Computed values

Within r2SCAN+rVV10, Mo4Ga4BiSb3Se20 (space group P1, No. 1) (nonmagnetic calculation) is found to have a formation energy of -0.55 eV per atom.
PtTi3P2 (space group Pm, No. 6) was studied in r2SCAN+rVV10, where its largest site-resolved magnetic moment equals 0.57 μ_B, its magnetisation μ0M equals 0.02 T, its absolute DOS spin polarization at EF equals 3 % and its energy gain of the FM state over the most stable alternative spin configuration equals -4 meV per magnetic atom.
Within r2SCAN meta-GGA, Al2CuPN4 (space group Pmn21, No. 31) is found to have a density ρ of 4.23 g/cm³, a formation energy ΔEcp relative to the most competing phases of -43 meV/atom and an energy of cohesion of 5.20 eV per atom.
Ta2Ge (space group I4/mmm, No. 139) was studied in r2SCAN meta-GGA, where its calculated energy gap equals 0.00 eV. When Ta2Ge (phase not stated) is measured, the band gap is 0 eV (a metal, no gap).
Within r2SCAN+rVV10, SnBiLaS5 (space group Pnma, No. 62) is found to have a density ρ of 5.10 g/cm³, a formation energy ΔEcp relative to the most competing phases of 84 meV/atom and an energy of cohesion of 4.27 eV per atom.
Bi2SnO6 (space group P-1) was studied in r2SCAN meta-GGA, where its bulk modulus equals 106 GPa.
Sr2WO4S (space group P4/mbm) was studied in r2SCAN meta-GGA, where its density ρ equals 5.82 g/cm³, its formation energy ΔEcp relative to the most competing phases equals 285 meV/atom, its energy of cohesion equals 5.73 eV per atom and its total DOS at the Fermi energy equals 0.13 per eV per atom.
Within r2SCAN meta-GGA, B2 RuGa (space group Pm-3m) is found to have a net magnetization of 0.00 Bohr magnetons per atom.
Within r2SCAN+rVV10, Ag2TiSnO6 (space group P2) is found to have a net magnetization of 0.00 Bohr magnetons per atom.
Within r2SCAN meta-GGA, the (210) surface of WRe3 (space group P42/mmc) is found to have an electron work function of 4.81 eV.
RuScFeO5 (space group I4/mmm, No. 139) was studied in r2SCAN+U, where its formation energy equals -1.97 eV per atom.
Mn6Fe17O32 (space group P-1) was studied in r2SCAN+U, where its largest site-resolved magnetic moment equals 4.13 μ_B, its magnetisation μ0M equals 1.03 T and its energy gain of the FM state over the most stable alternative spin configuration equals -201.3 meV per magnetic atom.
Within r2SCAN meta-GGA, AuZr (space group P4/nmm, No. 129) (nonmagnetic calculation) is found to have a formation energy of -0.60 eV per atom.
NbMg (space group P-1, No. 2) was studied in r2SCAN meta-GGA, where its mean atomic volume equals 20.3 Å3/atom.
Cu2Ni6Co2H5 (space group R-3m, No. 166) was studied in r2SCAN meta-GGA, where its bulk modulus equals 198 GPa.
Within HSE06 hybrid DFT, Os2BaO6 (space group P-31m, No. 162) is found to have a mean atomic volume of 15.2 Å3/atom.
Within r2SCAN meta-GGA, Li5AlSe4 (space group P-42m) is found to have a modulus of rigidity of 25 GPa and a Young's modulus of 61 GPa.
Within r2SCAN+U, Ni2Mg5NaO8 (space group C2/m, No. 12) (remark: the magnetic order is undecided) is found to have a net magnetization of 0.19 Bohr magnetons per atom.
Within r2SCAN+rVV10, Sr3As4O12Cl2 (space group P-3, No. 147) is found to have a density ρ of 4.27 g/cm³, a formation energy ΔEcp relative to the most competing phases of 36 meV/atom and an energy of cohesion of 4.71 eV per atom.
Al2Zn2PN5 (space group Pc, No. 7) was studied in r2SCAN+rVV10, where its formation energy equals -1.06 eV per atom.
Co2ClF3 (space group R-3m, No. 166) was studied in r2SCAN+U+rVV10 (remark: the magnetic order is undecided), where its net magnetization equals 1.00 Bohr magnetons per atom.
Within r2SCAN meta-GGA, Pa3N4 (space group I-43d, No. 220) is found to have a calculated energy gap of 0.00 eV.
Within r2SCAN meta-GGA, La2Ga3Ge (space group P-6m2) is found to have a formation energy of -0.84 eV per atom.
Within r2SCAN+DMFT at 600 K, Cu5FeRh6O13 (space group P-6m2) (double counting: following, kelvin: 600) is found to have a magnetic-ion share of the DMFT DOS at the gap edge where that share is smaller (0 if gapless or if a wide band sets the gap) of 1 %.